- bare TiN (100) substrate, N atom (in C12H29N3Ta; bonded to C and Ta, and to Ti of the surface) of the adsorbed product of the step Ta(NtBu)(NEt2)3 → Ta(NtBu)(NEt2)2* + NEt2*, surface concentration Γ = 0.86 nm⁻²: r²SCAN ΔSCF on r²SCAN+rVV10 geometries (remark: its lab check passed, but had no case like this; the product may have lower forms) initial-state contribution to the N 1s core-level shift relative to the substrate peak -0.02 eV